Computed values

## product adduct Hf(N(CH3)2)I3···Al(N(CH3)2)2I of the gas-phase ligand exchange between HfI4 and Al(N(CH3)2)3, singlet
PBE0-D3(BJ)//ωB97X-D3(BJ) results
remark: not checked against measurements
enthalpy at 298 K relative to the separated reactants: -188.0 kJ/mol

## the reactant complex of the gas-phase protolysis MoO2(OH)Cl + H2O → MoO2(OH)2 + HCl, singlet
ωB97M-V//ωB97X-D3(BJ) results
remark: not checked against measurements
enthalpy at 298 K relative to the separated reactants: -36.7 kJ/mol

## post-reaction complex for the gas-phase silyl transfer MoI4 + Si2H6 → Mo(SiH3)I3 + SiH3I, triplet
r2SCAN-D4//ωB97X-D3(BJ) results
remark: not checked against measurements
enthalpy at 298 K relative to the separated reactants: 25.3 kJ/mol

## product complex for the gas-phase ligand-exchange reaction CoCl2 + AlI3 → CoClI + AlClI2, quartet
PW6B95-D3(BJ)//ωB97X-D3(BJ) results
remark: not checked against measurements
enthalpy at 298 K relative to the separated reactants: -190.3 kJ/mol

## reactant complex of the gas-phase ligand exchange IrF6 + Al(N(CH3)2)3 → Ir(N(CH3)2)F5 + Al(N(CH3)2)2F, quartet
ωB97M-V//ωB97X-D3(BJ) results
remark: not checked against measurements; spin-contaminated; strong spin-orbit coupling is left out
enthalpy at 298 K relative to the separated reactants: -409.5 kJ/mol

## intermediate of the gas-phase silylation Cu(dmap)2 + SiH2Cl2 → Cu(SiHCl2)(dmap) + Hdmap, doublet, whose only reacting bonds are the old Cu-O and the new H-O; Hdmap: 1-dimethylamino-2-propanol, dmap: 1-dimethylamino-2-propoxide
PBE0-D3(BJ)//ωB97X-D3(BJ) results
remark: not checked against measurements
enthalpy at 298 K relative to the separated reactants: 27.1 kJ/mol

## product complex for the gas-phase ligand-exchange reaction WH(O)F3 + SiH4 → WH2(O)F2 + SiH3F, singlet
PW6B95-D3(BJ)//ωB97X-D3(BJ) results
remark: not checked against measurements
enthalpy at 298 K relative to the separated reactants: -32.7 kJ/mol

## encounter complex for gas-phase conversion of WOF4 and Al(C2H5)3 into WO(C2H5)F3 and Al(C2H5)2F by ligand exchange, singlet
r2SCAN-D4//ωB97X-D3(BJ) results
remark: not checked against measurements
enthalpy at 298 K relative to the separated reactants: -41.9 kJ/mol

## reactant complex of the gas-phase abstraction Rh(Me-amd)(CO)2 + F → Rh(CH3NC(CH2)NCH3)(CO)2 + HF, doublet; Me-amd: N,N'-dimethylacetamidinate
PBE0-D3(BJ)//ωB97X-D3(BJ) results
remark: not checked against measurements
enthalpy at 298 K relative to the separated reactants: -210.2 kJ/mol

## the reactant complex of the gas-phase oxidative addition Mo(CH2CHCHCH2)2 + CH3CH2I → Mo(CH2CHCHCH2)2(C2H5)I, triplet
PBE0-D3(BJ)//ωB97X-D3(BJ) results
remark: not checked against measurements
enthalpy at 298 K relative to the separated reactants: -57.5 kJ/mol

## gas-phase adduct of MoCl3F with HF preceding protonolysis to MoCl2F2 and HCl, triplet
r2SCAN-D4//ωB97X-D3(BJ) results
remark: not checked against measurements
enthalpy at 298 K relative to the separated reactants: -33.0 kJ/mol

## the reactant complex of the gas-phase abstraction W(CH3)6 + O → W(CH2)(CH3)5 + OH, triplet
r2SCAN-D4//ωB97X-D3(BJ) results
remark: not checked against measurements
enthalpy at 298 K relative to the separated reactants: -7.6 kJ/mol

## reactant complex of the gas-phase abstraction Ir(EtCp)(CO)2 + Cl → Ir(cyclo[C(CH2CH2)CHCHCHCH])(CO)2 + HCl, doublet
r2SCAN-D4//ωB97X-D3(BJ) results
remark: not checked against measurements
enthalpy at 298 K relative to the separated reactants: -144.1 kJ/mol

## the product complex of the gas-phase ligand exchange GaF3 + Al(N(CH3)2)3 → Ga(N(CH3)2)F2 + Al(N(CH3)2)2F, singlet
PW6B95-D3(BJ)//ωB97X-D3(BJ) results
remark: not checked against measurements
enthalpy at 298 K relative to the separated reactants: -334.4 kJ/mol

## reactant complex of the gas-phase protolysis Ir(cod)Cp + HCOOH → Ir(HCOO)(cod) + CpH, singlet; cod: 1,5-cyclooctadiene
PBE0-D3(BJ)//ωB97X-D3(BJ) results
remark: not checked against measurements
enthalpy at 298 K relative to the separated reactants: -35.7 kJ/mol

## gas-phase adduct of Ta(CH3O)4(OH) with H2O preceding protonolysis to Ta(CH3O)3(OH)2 and CH3OH, singlet
PW6B95-D3(BJ)//ωB97X-D3(BJ) results
remark: not checked against measurements
enthalpy at 298 K relative to the separated reactants: -39.2 kJ/mol

## reactant complex of the gas-phase abstraction Ru(acac)3 + CH3 → Ru(CH3C(O)CHC(CH2)O)(acac)2 + CH4, triplet; acac: acetylacetonate
PW6B95-D3(BJ)//ωB97X-D3(BJ) results
remark: not checked against measurements
enthalpy at 298 K relative to the separated reactants: -9.2 kJ/mol

## the product complex of the gas-phase ligand exchange Sn(N(CH3)2)4 + Zn(C2H5)2 → Sn(N(CH3)2)3(C2H5) + Zn(N(CH3)2)(C2H5), singlet
ωB97M-V//ωB97X-D3(BJ) results
remark: not checked against measurements
enthalpy at 298 K relative to the separated reactants: -108.6 kJ/mol

## reactant complex of the gas-phase ligand exchange InCl3 + Si(CH3)3(N(CH3)2) → In(N(CH3)2)Cl2 + SiCl(CH3)3, singlet
PBE0-D3(BJ)//ωB97X-D3(BJ) results
remark: not checked against measurements
enthalpy at 298 K relative to the separated reactants: -135.6 kJ/mol

## the product complex of the gas-phase protolysis Cu(iPr-amd) + CH3CH(CH3)OH → Cu(CH3CH(CH3)O) + HiPr-amd, singlet; HiPr-amd: N,N'-diisopropylacetamidine, iPr-amd: N,N'-diisopropylacetamidinate
PW6B95-D3(BJ)//ωB97X-D3(BJ) results
remark: not checked against measurements
enthalpy at 298 K relative to the separated reactants: -144.5 kJ/mol

## encounter complex for gas-phase conversion of MoBr4 and SiH2Cl2 into MoHBr3 and SiHBrCl2 by ligand exchange, triplet
PBE0-D3(BJ)//ωB97X-D3(BJ) results
remark: not checked against measurements
enthalpy at 298 K relative to the separated reactants: -10.2 kJ/mol

## product complex of the gas-phase oxygen transfer IrCl3 + N2O → IrOCl3 + N2, triplet
ωB97M-V//ωB97X-D3(BJ) results
remark: not checked against measurements; strong spin-orbit coupling is left out
enthalpy at 298 K relative to the separated reactants: -128.3 kJ/mol

## intermediate of the gas-phase addition MoO2(acac)2 + NH3 → Mo(NH2O)(acac)2(OH), singlet, whose only reacting bonds are the old H-N and the new N-O; acac: acetylacetonate
PBE0-D3(BJ)//ωB97X-D3(BJ) results
remark: not checked against measurements
enthalpy at 298 K relative to the separated reactants: 221.3 kJ/mol

## encounter complex for gas-phase conversion of Mo(CH2CHCH2)4 and AlH3 into MoH(CH2CHCH2)3 and AlH2(CH2CHCH2) by ligand exchange, singlet
PBE0-D3(BJ)//ωB97X-D3(BJ) results
remark: not checked against measurements
enthalpy at 298 K relative to the separated reactants: -43.7 kJ/mol